DFT results

Compound & Symmetry & System & Functional & Remark & Result \\
\hline
conversion of adsorbed CH₃C(O)CHC(O)CHO and adsorbed oxygen into adsorbed CH₃C(O)CHC(O)CO and adsorbed OH on Cu(111) & - & - & rev-vdW-DF2 & the barrier may be too low, as DFT didn't follow the whole path & C-H distance in the transition state (breaking bond) 1.50 Å; H-O distance in the transition state (forming bond) 1.12 Å; magnitude of the transition state's imaginary frequency (rigid slab) 558 cm-1; net Bader charge on the adsorbate in the transition state -1.49 e; zero-point correction to the forward barrier -0.15 eV \\
cubic Mo₃Si & No. 223 & germanium at the molybdenum position & PBEsol + defect scattering theory & not checked against measurements & residual resistivity in the dilute limit 16.9 μΩ cm per at.% \\